DFT results

* MoSeS (space group P-6m2): r²SCAN+D4 (remark: or more) electron mass in the heaviest direction 50 mₑ
* Hf5Se2S13 (space group P21/m): a calculation of effective masses (r²SCAN on HSE06+D3's structure, without spin-orbit coupling) (remark: or more) electron mass in the heaviest direction 50 mₑ
* KBa2Ta3O10 (space group Amm2): r²SCAN (remark: or more) electron mass in the heaviest direction 50 mₑ, hole mass in the heaviest direction 50 mₑ
* Sr2Mn2OSe2F2 (space group I4/mmm): r²SCAN (remark: or more) electron mass in the heaviest direction 50 mₑ, hole mass in the heaviest direction 50 mₑ